Computed values

We ran PET-OMat-S (machine-learned potential) on YScSe2 [R3m] and found that its Hill shear modulus is 42.97 GPa, its Young's modulus (Voigt–Reuss–Hill average) is 108.8 GPa, its second-order elastic constant C11 is 123.3 GPa, its second-order elastic constant C12 is 45.77 GPa, its second-order elastic constant C13 is 59.06 GPa and its second-order elastic constant C33 is 126.2 GPa.
We ran HSE on Ta substituting for V in Ti2VFe [P4/mmm] (1 in 8) and found that its density of states within about 0.4 eV of the Fermi energy is 0.560 states/eV per atom.
We ran HSE on the (10-10) surface of ThPtAl [P-62m] (12.5 Å film) and found that its calculated band gap Eg is 0.0 eV.
We ran GGA-PBEsol on P2Pd7SnTe2 [I4/mmm] and found that its density of states within about 0.4 eV of the Fermi energy is 0.377 states/eV per atom.
When a titanium dopant on a zirconium site (Ti_Zr) in AgMgPtZr [F-43m] (1 in 8) is calculated with r²SCAN, the unit cell dimension a is 6.576 Å, the average distance from the impurity site to the 8 nearest atoms is 2.754 Å and the relative change in mean atomic volume is -1.147 %.
We ran N12 on Co2NiRu [P-6m2] and found that its density of states within about 0.4 eV of the Fermi energy is 1.403 states/eV per atom, its spin polarisation near the Fermi level is -29.45 % and its maximum atom-resolved spin moment is 1.324 Bohr magnetons.
When the (10-10) surface of ZrNiAuAl [P-3m1] (7.4 Å film) is calculated with r²SCAN, the surface formation energy is 2.1 J/m².
We ran PET-MAD-S 1.6 (machine-learned potential) on AgHg2InS4 [I-42m] and found that its mean atomic volume is 25 A^3/atom.
We ran r2SCAN+SOC on neutral zirconium on the yttrium site (Zr_Y) in Y2Zn3Zr [P-3m1] (36-atom cell) and found that its density of states within about 0.4 eV of the Fermi energy is 0.839 states/eV per atom.
We ran HSE on Ga2Nb2Ti [P4/mbm] and found that its calculated band gap Eg is 0.0 eV.
We ran GGA-PBEsol on the (110) surface of MnFe2CoPt2 [P4mm] (7.4 Å film) and found that its workfunction is 5.0 eV.
When a potassium dopant on a niobium site (K_Nb) in pyrochlore Ca2Nb2O7 (1 in 8) is calculated with GGA-PBEsol, the total spin moment per cell is 4 Bohr magnetons and the maximum atom-resolved spin moment is 0.440 Bohr magnetons.
We ran GGA-PBEsol on the (110) surface of NbCr [Pm-3m] (8.7 Å film) and found that its workfunction is 4.6 eV.
We ran r2SCAN+D3(BJ) on a neutral niobium vacancy defect (Vac_Nb) in Ge2NbSi2W [P4mm] (24-atom cell) and found that its density of states within about 0.4 eV of the Fermi energy is 0.331 states/eV per atom.
We ran vdW-DF3-opt1 on Pt substituting for Au (site 1 of 3) in Ba3Au4 [R-3] (1 in 16) and found that its density of states within about 0.4 eV of the Fermi energy is 0.517 states/eV per atom.
We ran PET-OMat-S (machine-learned potential) on FeRuTi6 [I4/mmm] (remark: without LO-TO splitting) and found that its highest-frequency Γ mode without LO–TO splitting is 303 1/cm.